When C6H4Br2 in P21/c is calculated with r²SCAN+rVV10, the principal component of the electric field gradient at the bromine site is 73.4 ×10²¹ V/m², the EFG asymmetry parameter η at the Br site is 0.06, the unsigned quadrupole coupling constant (QCC) of Br is 548 MHz and the frequency of the uppermost Br NQR line is 274 MHz.
When tetragonal CaPt2SnSi in No. 129 is calculated with r2SCAN, the V/N is 20 Å^3/atom.
We ran r²SCAN+U on Sr2CoGaO5 in Cmc21 and found that its ΔHf is -2.3 eV/atom.
We ran r2SCAN on orthorhombic La5PtGe2 in No. 55 and found that its minimum La–Pt interatomic distance is 2.89 Å and its minimum La–Ge interatomic distance is 3.20 Å.